compound	symmetry	theory	result
Sc6N5 (scandium nitride)	#12	r2SCAN	crystal density 4.09 g cm⁻³; energy relative to competing phases -18 meV atom⁻¹; cohesive energy 6.37 eV/atom; D(E_F) 0.20 per eV per atom
Cs2Pb2Te3 (cesium lead telluride)	#15	r²SCAN+rVV10	crystal density 5.89 g cm⁻³; energy relative to competing phases 4 meV atom⁻¹; cohesive energy 3.00 eV/atom